Calculated properties

trigonal Cu<sub>3</sub>MgS<sub>3</sub>Te (P3m1, trigonal) by PBEsol => V/N 19.9 Å^3/atom
Ru3Pt2NiAl2 (P4/mmm) by HSE06 (remark: doubtful: it includes the strain energy of another functional's geometry) => E<sub>form</sub> -0.28 eV/atom
orthorhombic CrMo<sub>6</sub>Nb (Cmmm, orthorhombic) by SevenNet-0 (machine-learned potential) (remark: without LO-TO splitting) => top zone-centre optical mode 210 cm^-1
monoclinic AsAuO<sub>6</sub>Sr<sub>2</sub> (C2/m, monoclinic), +1.5% (010) biaxial strain by MACE-MPA-0 (machine-learned potential) => strain energy 3.257 meV/atom, mean in-plane stress σ<sub>∥</sub> (positive = tensile) 2.475 GPa
rhombohedral ordered PbSe<sub>0.75</sub>Te<sub>0.25</sub> (R3m, rhombohedral) by r2SCAN => E<sub>form</sub> -0.44 eV/atom
rhombohedral AuS<sub>2</sub>Sr (R-3m, rhombohedral) by HSE06 (remark: doubtful: the cell's symmetry or starting geometry may have kept it from a lower structure) => V/N 33.6 Å^3/atom
tetragonal Bi<sub>8</sub>PtRh<sub>2</sub>Zn (I4/mmm, tetragonal) by PBEsol => elastic stiffness c33 139.7 GPa, elastic stiffness c44 16.15 GPa, Voigt-Reuss-Hill Poisson ratio ν<sub>VRH</sub> 0.363, polycrystalline longitudinal sound velocity 3.206 km s⁻¹, isotropic aggregate V<sub>S</sub> 1.485 km s⁻¹, Debye temperature from elastic wave velocities 169.3 K
tetragonal Hf<sub>4</sub>N<sub>4</sub>Nb (I4/m, tetragonal) by PBEsol (remark: doubtful: two programs disagree under PBEsol) => E<sub>form</sub> -1.65 eV/atom